With hybrid DFT (HSE06), we obtain for GaBNSb [Cm] a calculated bandgap energy of 0.0 eV.